{"compound": "LaNiGa2", "space_group": "Cmcm", "method": "r²SCAN", "average volume per atom [Å^3/atom]": 19.3}
{"compound": "Tb3Al", "space_group": "P6_3/mmc", "method": "r²SCAN", "average volume per atom [Å^3/atom]": 26.8}